H2O2(ads) on dehydrated amorphous SiO2, 1.4 free OH per 100 Å², strained Si exposed, undissociated, 0.69 molecules/nm²; r2SCAN+rVV10 (remark: this method missed its lab check; one small patch, and a learned potential made the glass; the surface is metastable, as it has a lower form); adsorption energy, defined as E(adsorbate/surface) − E(surface) − E(free adsorbate): -1.14 eV
C2H2 on fluorinated alpha-Al2O3(0001) with 15.3 bridge-bonded F per nm², undissociated, 0.73 molecules/nm²; ωB97M-V//r2SCAN+rVV10 (remark: not checked against measurements); adsorption energy, defined as E(adsorbate/surface) − E(surface) − E(free adsorbate): -0.16 eV
HNEtMe adsorbed on Si(100)-(2×1), with one Cl on each dimer atom, undissociated, 0.85 molecules/nm²; rev-vdW-DF2//r2SCAN+rVV10 (remark: not checked against measurements); adsorption energy, defined as E(adsorbate/surface) − E(surface) − E(free adsorbate): -0.28 eV
MoF6 adsorbed on the amorphous HfO2 surface carrying 6.7 OH per square nanometre, undissociated, 0.84 molecules/nm²; HSE06-D3//r2SCAN+rVV10 (remark: not checked against measurements; partly dissociated, with a bond stretched by over 18%; one small patch, and a learned potential made the glass; a bond of the surface opens); adsorption energy, defined as E(adsorbate/surface) − E(surface) − E(free adsorbate): -2.16 eV